Simulation summary

Sr3HfV2O9 (space group P-3m1), Cr substitutional on vanadium, on 1 of 4 sublattice sites
functional: BEEF-vdW
density of states within about 0.4 eV of the Fermi level: 0.255 states/eV per atom
spin polarisation near the Fermi level: 37.37 %
net spin moment of the cell: 4.824 μB
largest spin moment on one atom: 2.504 μB

Ag2CdGeTe3S (space group P1)
functional: HSE06
energy of mixing from Ag2CdGeTe4 and Ag2CdGeS4 in the I-4 structure: 18.03 meV/atom

Sc5SiSe4 (space group I4/m)
functional: PBEsol
remark: without LO-TO splitting
highest zone-center phonon frequency: 364 cm-1

(11-20)-oriented YAlCO surface (space group R-3m), 5.2 Å thick film
functional: HSE06
calculated band gap: 1.0 eV

MnAt2 (space group C2/m), neutral interstitial Mn, calculated in a cell of 36 atoms
functional: r²SCAN+rVV10
largest shift of a host atom: 0.269 Å

HfNb2WC4 (space group Cm)
functional: PBEsol
calculated band gap: 0.0 eV

ordered Hf2NiAs0.5P0.5 (space group P-1)
functional: OFR2
remark: doubtful: it includes the strain energy of another functional's geometry
energy of mixing from Hf2NiP and Hf2NiAs in the P21/m structure: 3.038 meV/atom

RhAu2Bi4 (space group C2/m), neutral Bi vacancy defect (site 1 of 3), calculated in a cell of 28 atoms
functional: r²SCAN
mean outward shift of the defect site's first shell of neighbours: -0.034 Å
largest shift of a host atom: 1.000 Å

Zr2B (space group R-3m), C substitutional on B, on 1 of 8 sublattice sites
functional: optB88-vdW
remark: doubtful: it includes the strain energy of another functional's geometry
substitution energy: 1.3 eV

γ2-Mn5Al8
functional: r²SCAN+rVV10
density of states within about 0.4 eV of the Fermi level: 0.476 states/eV per atom
spin polarisation near the Fermi level: -23.83 %
largest spin moment on one atom: 3.363 μB

B2PSb (space group R3m)
functional: sX-LDA
calculated smallest direct gap: 1.324 eV

Sn2MnTe4 (space group C2/m)
functional: HSEsol
net magnetic moment: 0.6 μB/atom

ordered TiPdIn0.5Ga0.5 (space group P-6m2)
functional: r²SCAN
lattice constant a: 4.526 Å
lattice constant c: 5.488 Å

CeC2, thin (110)-oriented layer, thickness of about 10 Å, with substitution of the outermost Ce by Ca
functional: PBEsol
work function: 3.2 eV

(100)-oriented Pt4Cu5 surface (space group I4/mmm), 7.9 Å thick film
functional: r²SCAN
surface energy: 2.0 J/m2

Cs2SnBr4I2 (space group I4/mmm)
functional: SCAN+rVV10
mean electron effective mass: 0.40 m_e